## (100)-oriented tetragonal SrCaSi4 surface [I-4m2], film thickness 10.8 Å
r²SCAN+SOC results
E_vac − E_F: 3.29 eV

## trigonal YCu3P2 [P-3m1], Zn_Cu defect (7-fold site), doped with 8.33% zinc
DFT (PBEsol) results
remark: doubtful: the cells may differ in a second way, such as a distortion that only some of them made, so their differences needn't come from the stated change
mean density of states in a window of roughly ±0.4 eV centred on E_F: 0.204 states/eV per atom

## (100)-oriented tetragonal BaAg2InSe4 surface [I-42m], film thickness 10.8 Å
r²SCAN+D3(BJ)-ATM+SOC results
mean density of states in a window of roughly ±0.2 eV centred on E_F: 0.486 states/eV per atom

## orthorhombic GaAl2P2Sb [Imm2], Bi_Sb defect, sublattice concentration 1/5
B1WC results
computed maximum bandgap in the neighbourhood of the Fermi energy: 1.423 eV
computed energy of the lowest unoccupied state relative to the highest occupied state: 1.423 eV

## monoclinic Ti3Ni3PtBi4 [Cm]
hybrid DFT (HSE06) results
Pt–neighbour distance averaged over the 7 closest atoms: 2.674 Å
Ni–neighbour distance averaged over the 7 closest atoms: 2.581 Å

## (010)-oriented orthorhombic SrS3 surface [Aea2], film thickness 16.1 Å
optB88-vdW results
electron affinity χ: 3.92 eV

## (010)-oriented orthorhombic Ta2NbAsP2 surface [Amm2], film thickness 10.0 Å
DFT (PBEsol) results
mean density of states in a window of roughly ±0.2 eV centred on E_F: 0.455 states/eV per atom

## L12 PtCu3, Ta_Cu defect, sublattice concentration 1/24
DFT (r2SCAN) results
mean density of states in a window of roughly ±0.4 eV centred on E_F: 0.306 states/eV per atom

## hexagonal Sc6PtS2 [P-62m]
hybrid DFT (HSE06) results
volume: 19.1 Å³/atom

## Al3B2As5 [Cm], neutral As vacancy (next to 1 B), 30-atom cell
DFT (r2SCAN) results
computed energy of the lowest unoccupied state relative to the highest occupied state: 0.051 eV

## monoclinic Sn2Ge5C [Pm], V_Sn^{0} defect (next to 3 Ge and 1 Sn), supercell size: 32 atoms
DFT (r2SCAN) results
average outward displacement of the defect's nearest neighbors: -0.408 Å
max. displacement of host atoms: 0.510 Å

## monoclinic In2Ga2P3As [Cm], Pb_In defect (next to 4 P), sublattice concentration 1/8
DFT (PBEsol) results
remark: doubtful
M_tot per cell: 0.383 μ_B
largest local spin magnetic moment μ_spin: 0.052 μ_B

## FeCo3Pd2 [P3m1], (11-20) surface, 5.2 Å film
PET-OMat-S (machine-learned potential) results
specific surface energy: 1.88 J/m²

## tetragonal Mn2CoAl [P4mm], Rh_Co defect, sublattice concentration 1/8
DFT (PBEsol) results
remark: doubtful
mean density of states in a window of roughly ±0.4 eV centred on E_F: 0.581 states/eV per atom
spin polarization P close to the Fermi level: 54.30 %
M_tot per cell: 16.93 μ_B
largest local spin magnetic moment μ_spin: 2.174 μ_B

## L12 CoPt3
hybrid DFT (HSE06) results
mean density of states in a window of roughly ±0.2 eV centred on E_F: 0.521 states/eV per atom
spin polarization P close to the Fermi level: 3.71 %
largest local spin magnetic moment μ_spin: 2.499 μ_B
expt.: ordered moment = 1.64 μB (L1_2 ordered, for Co, bulk, chemically ordered, polarized neutron scattering)

## (110)-oriented tetragonal Ta2NbMo3 surface [P4/mmm], film thickness 6.8 Å
DFT (PBEsol) results
computed bandgap: 0.00 eV

## monoclinic BaSe2O5 [C2/c]
rVV10 results
harmonic average of the effective mass of holes over crystal directions: 1.505 mₑ
isotropic shear modulus μ (Hill approximation): 18.15 GPa
VRH Young's modulus: 45.86 GPa
Poisson's ratio ν_H in the Hill approximation: 0.264

## V10Si6C [P-31m], neutral V vacancy (site 1 of 3), 34-atom cell, from the pure elements
BEEF-vdW results
remark: doubtful: it includes the strain energy of another functional's geometry
formation enthalpy: 2.00 eV

## Ti3Nb3GeSi2 [P-62m]
DFT (r2SCAN) results
mean density of states in a window of roughly ±0.4 eV centred on E_F: 0.736 states/eV per atom
isotropic shear modulus μ (Hill approximation): 90.26 GPa
VRH Young's modulus: 230.9 GPa
elastic stiffness c11: 292.3 GPa
elastic stiffness c12: 108.2 GPa
elastic stiffness c13: 129.4 GPa

## CaPtP [Pmc21], (110) surface, 11.5 Å film
TM results
ionisation energy: 3.53 eV

## YAu2Ga2 [Cmme], Cd substituting for Ga (4-fold site), 1 in 12
r²SCAN+D3(BJ)+SOC results
mean density of states in a window of roughly ±0.4 eV centred on E_F: 0.411 states/eV per atom

## hexagonal Hf3Zr3GaSb2 [P-62m]
DFT (PBEsol) results
K_0: 127 GPa

## orthorhombic SrCaCuGe2Si [Fmmm], Ge_i^{0} defect, supercell size: 24 atoms
AM05 results
mean density of states in a window of roughly ±0.4 eV centred on E_F: 0.296 states/eV per atom

## (100)-oriented tetragonal LuCuCoP2 surface [I-4m2], film thickness 5.6 Å
MACE-MPA-0 (machine-learned potential) results
specific surface energy: 1.35 J/m²

## hexagonal Au6AgSn [P-6m2]
r²SCAN+SOC results
mean density of states in a window of roughly ±0.4 eV centred on E_F: 0.278 states/eV per atom

## (110)-oriented cubic LiZrRhSn surface [F-43m], film thickness 4.5 Å
hybrid DFT (HSE06) results
computed bandgap: 0.60 eV

## monoclinic La8CoCu2 [C2/m], Cd_Cu defect, sublattice concentration 1/6
BEEF-vdW results
mean density of states in a window of roughly ±0.4 eV centred on E_F: 1.316 states/eV per atom

## rhombohedral Ti2Co3Ir3 [R-3m]
SOGGA results
K_0: 288 GPa

## hexagonal HfWN2 [P-6]
PET-MAD-S 1.6 (machine-learned potential) results
heat of formation: -1.07 eV atom⁻¹

## monoclinic Pd5Cu7 [C2/m], Pt_Pd defect (next to 10 Cu and 2 Pd), doped with 20% platinum
hybrid DFT (HSE06) results
mean density of states in a window of roughly ±0.4 eV centred on E_F: 0.256 states/eV per atom

## In5As2Sb3 [C2/m], (100) surface, 11.9 Å film
HSE12s results
E_vac − E_F: 4.44 eV

## monoclinic SiS2 [P21/c], Zn_Si defect, sublattice concentration 1/12
rVV10 results
M_tot per cell: 2 μ_B
largest local spin magnetic moment μ_spin: 0.255 μ_B